Calculated properties

- Zn3BeS4 (space group R3m): r²SCAN's bands fitted to HSE06's (with spin-orbit coupling) band-gap energy of the bands employed, from HSE06 with spin-orbit coupling (SOC) 3.85 eV
- Na2UTeO7 (space group Imma), temperature: 900, bands: hse06, carriers: electrons, doping: 19: r²SCAN's bands fitted to HSE06's (with spin-orbit coupling) band-gap energy of the bands employed, from HSE06 with spin-orbit coupling (SOC) 3.39 eV
- CdCN2 (cadmium carbodiimide) (space group R-3m): r²SCAN's bands fitted to HSE06's (with spin-orbit coupling) band-gap energy of the bands employed, from HSE06 with spin-orbit coupling (SOC) 3.63 eV
- AgCuCdSiTe4 (space group I-4): r²SCAN's bands fitted to HSE06's (with spin-orbit coupling) band-gap energy of the bands employed, from HSE06 with spin-orbit coupling (SOC) 1.11 eV
- AgIn2PSe2 (space group I-4m2): r²SCAN's bands fitted to HSE06's (with spin-orbit coupling) band-gap energy of the bands employed, from HSE06 with spin-orbit coupling (SOC) 0.81 eV
- BaMg2S3 (space group Immm): r²SCAN's bands fitted to HSE06's (with spin-orbit coupling) band-gap energy of the bands employed, from HSE06 with spin-orbit coupling (SOC) 2.92 eV
- I-copper tungsten selenide: r²SCAN's bands fitted to HSE06's (with spin-orbit coupling) band-gap energy of the bands employed, from HSE06 with spin-orbit coupling (SOC) 1.90 eV